We ran DFT-HSE06 on a (010) slab of SrLaIr2Ge4 in Amm2 (thickness t = 11.0 Å) and found that its DOS near E_F (about ±0.2 eV) is 0.456 states/eV per atom.
We ran r2SCAN+SOC on a (10-10) slab of Hf6AlAs2 in P-62m (thickness t = 18.8 Å) and found that its DOS near E_F (about ±0.2 eV) is 0.618 states/eV per atom.
We ran DFT-r2SCAN on a (100) slab of Ti8In in I4/mmm (thickness t = 4.4 Å) and found that its DOS near E_F (about ±0.2 eV) is 1.611 states/eV per atom.
When ScCoNiGe2 in I-4m2 is calculated with DFT (LDA), the DOS near E_F (about ±0.2 eV) is 0.963 states/eV per atom and the highest spin magnetic moment among all atomic sites is 0.000 μ_B.
We ran DFT (LDA) on a thin (100)-oriented layer of SrPdZnSn2 (around 9 Å in thickness, indices relative to the ordered structure's axes) (remark: doubtful) and found that its DOS near E_F (about ±0.2 eV) is 0.546 states/eV per atom.
We ran DFT-PBEsol on the (001) surface of MoCo2 in Cmcm (4.1 Å film) and found that its DOS near E_F (about ±0.2 eV) is 1.248 states/eV per atom, its near-E_F spin polarization is -12.47 % and its highest spin magnetic moment among all atomic sites is 0.885 μ_B.
We ran DFT-PBEsol on BiAs3 in R-3m and found that its DOS near E_F (about ±0.2 eV) is 0.157 states/eV per atom.
When the (110) surface of Hf2NbCN2 in I4mm (4.5 Å film) is calculated with DFT-r2SCAN, the DOS near E_F (about ±0.2 eV) is 0.488 states/eV per atom.
When a (010) film of Ta2NbAsP2 (about 15 Å thick ({10-10} on the underlying hexagonal axes), with W for the outermost Ta) is calculated with DFT-PBEsol, the DOS near E_F (about ±0.2 eV) is 0.531 states/eV per atom.
We ran DFT-PBEsol on the (110) surface of LaYInGa in F-43m (7.9 Å film) and found that its DOS near E_F (about ±0.2 eV) is 1.226 states/eV per atom.
When HfZrCSi in P4/mmm is calculated with DFT-r2SCAN, the DOS near E_F (about ±0.2 eV) is 0.151 states/eV per atom and the Fermi-surface average of v_F is 4.883 10⁵ m/s.
When a (110) slab of Y4CoPd in C2/c (thickness t = 12.7 Å) is calculated with r2SCAN+rVV10, the DOS near E_F (about ±0.2 eV) is 1.106 states/eV per atom.